Computed values

Q: What does LAK on r2SCAN geometries give for an O atom (bonded to 3 In and 1 Zn; 2.60 Å from the defect) at interstitial H (charge -1; as H on metal; nearest metals Zn at 1.7 Å, Zn at 1.9 Å, In at 2.2 Å, Ga at 2.7 Å and Ga at 3.1 Å) in a-InGaZnO4 obtained at a quenching rate of 3 K ps⁻¹ (remark: such values missed their lab check; a learned potential made the glass; usually not the lowest form at this charge; includes a lasting rearrangement of the glass)?
A: The quadrupole coupling C_Q of ¹⁷O is -2.28 MHz.